Calculated properties

| Compound | Space group | Method | Remark | ΔH_f [eV atom⁻¹] |
|---|---|---|---|---|
| MnFe8Pd3 intermetallic | Pmmm | MS1 | - | 0.0 |
| Pd8CuAg intermetallic | P4/m | HSE06 hybrid DFT | doubtful: it includes the strain energy of another functional's geometry | -0.1 |
| Hf6AlGaN2 (hafnium aluminum gallium nitride) | Amm2 | MS1 | doubtful: it includes the strain energy of another functional's geometry | -1.0 |
| RbKAuAs (rubidium potassium gold arsenide) | P21/m | HSE06 hybrid DFT | - | -0.5 |
| ordered Fe3Ga0.5In0.5 | P4/mmm | optB86b-vdW | doubtful: it includes the strain energy of another functional's geometry | 0.0 |
| SbInO3 | Cm | r2SCAN+rVV10 | doubtful: it includes the strain energy of another functional's geometry | -1.6 |
| InBPSb | P3m1 | HSE06 hybrid DFT | - | 0.1 |
| Pb4SnS4Te | R3m | DFT (PBEsol) | - | -0.5 |
| MgLa2TiO6 (magnesium lanthanum titanium oxide) | R-3 | MACE-MPA-0 (machine-learned potential) | - | -3.4 |
| Zr2PdNi3Al2 intermetallic | P3m1 | RPA@r2SCAN | - | -0.6 |
| Cs2LiMnH6 | P-3m1 | DFT-LDA | - | -0.3 |
| AgCd2GaS4 (silver cadmium gallium sulfide) | Pmn21 | r2SCAN meta-GGA | - | -0.7 |